Computed values

SiGe11 (P3m1), Ga_{Si} center, on 1 of 4 sublattice sites | PBEsol | theoretical highest occupied to lowest unoccupied eigenvalue gap 0.000 eV
PtNiGe2 (Pmn2_1) | r2SCAN+rVV10 | N(E) within ~0.2 eV of EF 0.318 states/eV per atom